Computed values

Q: What does r²SCAN+rVV10 give for a freestanding (101)-oriented Hf$_{0.5}$Zr$_{0.5}$O$_{2}$ thin film 8 cation layers thick, cut from the ferroelectric orthorhombic Pca2_1 phase (pristine surfaces, applied biaxial strain +1.5%, c-axis polarization, Hf and Zr occupying alternate cation planes) (remark: not checked against measurements; it may have no barrier to the lower form; only metastable)?
A: The polar displacement in the film's middle as a share of the bulk's (along the bulk's direction) is 52 %, the polar displacement of the cations relative to the anions in the film's middle (in-plane magnitude) is 0.150 Å and the polar displacement of the cations relative to the anions in the film's middle (toward the positive face) is 0.052 Å.

Task: estimate the r²SCAN+rVV10 result for a freestanding (110)-oriented ZrO$_{2}$ thin film 8 cation layers thick, cut from the ferroelectric orthorhombic Pca2_1 phase (37 Å² surface cell with 1 × (3 O removed, 2 N substituted in) on each side, polar along [001]) (remark: not checked against measurements).
Answer: polar displacement in the film's middle as a share of the bulk's (along the bulk's direction) 87 %, polar displacement of the cations relative to the anions in the film's middle (in-plane magnitude) 0.250 Å and polar displacement of the cations relative to the anions in the film's middle (out-of-plane magnitude) 0.000 Å

Task: estimate the r²SCAN+rVV10 result for a freestanding (010)-oriented HfO$_{2}$ thin film 6 cation layers thick, cut from the ferroelectric orthorhombic Pca2_1 phase (polar axis along c, 1 NH$_{3}$ adsorbed on each surface per 26 Å² cell) (remark: not checked against measurements).
Answer: polar displacement in the film's middle as a share of the bulk's (along the bulk's direction) 107 %, polar displacement of the cations relative to the anions in the film's middle (in-plane magnitude) 0.308 Å and polar displacement of the cations relative to the anions in the film's middle (out-of-plane magnitude) 0.000 Å

Task: estimate the r²SCAN+rVV10 result for a (0001) slab in vacuum with 6 cation layers cleaved from bulk wurtzite ZnO (space group P6_3mc) ((2×2) surface cell of 36 Å², Cl⁻ added to the positive face and H⁺ to the negative face, 2 of each) (remark: not checked against measurements).
Answer: polar displacement in the film's middle as a share of the bulk's (along the bulk's direction) 103 %, polar displacement of the cations relative to the anions in the film's middle (in-plane magnitude) 0.002 Å and polar displacement of the cations relative to the anions in the film's middle (toward the positive face) 0.641 Å

Q: What does r²SCAN+rVV10 give for a (10$\bar{1}$0) slab in vacuum with 5 cation layers cleaved from bulk wurtzite GaN (space group P6_3mc) (nothing adsorbed on either face) (remark: not checked against measurements)?
A: The polar displacement in the film's middle as a share of the bulk's (along the bulk's direction) is 101 %, the polar displacement of the cations relative to the anions in the film's middle (in-plane magnitude) is 0.645 Å and the polar displacement of the cations relative to the anions in the film's middle (out-of-plane magnitude) is 0.000 Å.